Simulation summary

According to HSE06, Hf2InTe4 (P2/m, #10) has a Debye temperature (elastic) of 161.7 K. At the r2SCAN level, Sc5Pb4 (C2/m, #12) shows a Debye temperature (elastic) of 238.3 K. At the PBEsol level, HfAu5 (Cmmm, #65) shows a Debye temperature (elastic) of 177.2 K. At the r2SCAN level, Nb11W (Cmmm, #65) shows a Debye temperature (elastic) of 227.1 K.